Simulation summary

With r2SCAN ΔSCF, we obtain for Y on La's site next to interstitial H in hexagonal La2O3 (P-3m1) (charge -1, atom: Y with 7 O at 2.20 to 2.85 Å, part of the defect) (remark: such values missed their lab check, which had only other elements) a ΔEB(Y 3d) relative to Y_La (q = 0) of -0.21 eV, an Y 3d initial-state CLS vs. Y_La (q = 0) of -0.22 eV and a final-state contribution to the Y 3d core-level shift relative to Y on the La site in charge state 0 of 0.01 eV. With harmonic transition-state theory on optB88-vdW//rev-vdW-DF2, we obtain for the reaction CH4* → CH3* + H* on Si-terminated PtSi(011) (axes b < a < c) precovered with 3.8 CH3 per nm² (cell cross-section 1.58 nm^2) (remark: the same calculation in rev-vdW-DF2 missed its lab check on clean surfaces' barriers) a base-10 logarithm of the forward reaction rate constant in s⁻¹ at 200 °C of -4.8, a base-10 logarithm of the forward reaction rate constant in s⁻¹ at 300 °C of -2.2, a base-10 logarithm of the forward reaction rate constant in s⁻¹ at 400 °C of -0.4, a 300 °C reverse rate constant per site at unit coverages, log10(k/s⁻¹) of -7.8 and a log₁₀ of the reaction probability per gas-surface collision at 300 °C, without blocking by the layer of -12.9. With harmonic transition-state theory on optB88-vdW//rev-vdW-DF2, we obtain for the dissociation of adsorbed NH₃ into adsorbed NH₂ and H on the Ir(211) surface precovered with 1.6 MeCp ligands per nm² (cell cross-section 1.82 nm^2) (remark: the same calculation in rev-vdW-DF2 missed its lab check on clean surfaces' barriers; any barrier to entering the layer is left out) a log₁₀ of the reaction probability per gas-surface collision at 300 °C, without blocking by the layer of -0.2. Calculations on the first intermediate in the aqueous cleavage of the Si-O bond of Si(OH)2-O in the ring Si(OH)2O(SiH2O)3 (a cluster model of SiO2) by H3PO4 with H3O⁺ (3 further explicit waters, etchant at 1 mol/L, its parts already together, associative path; at this point: adduct) with ωB97M-V/SMD//B3LYP-D4 yield a WBI of the Si–O bond to the leaving group of 0.70, an IAO-derived charge of the silicon center of 1.90 e and a leaving-oxygen IAO charge of -1.01 e. With rev-vdW-DF2 on r2SCAN+rVV10 geometries, we obtain for the reaction La-O + CH3OH → La-OCH3 + H-O of one molecule with one La-O bond in amorphous LaAlO3 (mean over 3 typical bonds) (remark: barely checked against measurements; a learned potential made the glass; probably about 0.2 eV too low, to judge by coupled cluster on molecules; the search is unsure in glasses with a metal; many such bonds gave no path; at some sites the attacked bond doesn't fully break; a higher saddle may lie on the way; at some sites it includes a lasting rearrangement of the glass) a ΔE‡ (relative to the separated gas molecule and glass) of 2.37 eV. Calculations on H₂* on Si-terminated TaSi₂(101̄2) precovered with 11.8 Si*/nm² (cell cross-section 1.53 nm^2) with RPBE//rev-vdW-DF2 (remark: the same calculation in rev-vdW-DF2 missed its lab check on clean surfaces) yield an Ead (negative = bound) of 0.03 eV and a coverage-induced change in adsorption energy from the clean surface (positive if weaker) of 0.02 eV. With LAK on r2SCAN geometries, we obtain for an H atom (neighbours Ga at 1.59 Å (which has 3 O), Ga at 2.14 Å (2 O); nearest O at 2.64 and 2.78 Å) at an O vacancy holding one H (charge -1; as H on metal; the missing O was bonded to 2 Ga and 1 Zn; nearest metals Ga at 1.8 Å, Ga at 1.8 Å, Zn at 2.4 Å, Zn at 3.0 Å and Zn at 3.3 Å) in amorphous Ga-Zn-O with Ga:Zn = 1:1 (remark: such values missed their lab check, which had only other elements; a learned potential made the glass; metals trap two of the electrons) a ²H C_Q of 0.081 MHz and an asymmetry parameter η of the electric field gradient tensor of 0.04. Calculations on 2H-stacked MoS₂ (P63/mmc) in which nitrogen substitutes for 2.08% of the sulfur atoms (impurity density 7.7×10²⁰ cm⁻³) (non-SOC calculation, bulk layered phase, ordered array of charge-neutral dopants, undoped lattice constants from r2SCAN+rVV10) with r2SCAN on r2SCAN+rVV10 geometries (remark: not checked against measurements) yield a calculated host bandgap before doping of 1.030 eV.